Calculated properties

Sc₂Ge₂S₇ in C2/m, No. 12 by MACE-MPA-0 (machine-learned potential) → modulus of rigidity (Hill average) 21.87 GPa, E_VRH 57.88 GPa, ν_VRH 0.323, isotropic aggregate V_P 5.379 km/s, transverse elastic wave velocity in the polycrystal 2.749 km/s, Debye temperature Θ_D from the average sound velocity 318.0 K
In₅As₃S₂O in Pmm2, No. 25 by SevenNet-l3i5 (machine-learned potential) → modulus of rigidity (Hill average) 12.95 GPa, E_VRH 34.23 GPa, highest Γ-point phonon frequency of the simulation cell 637.7 cm^-1, ν_VRH 0.322, isotropic aggregate V_P 3.310 km/s, transverse elastic wave velocity in the polycrystal 1.698 km/s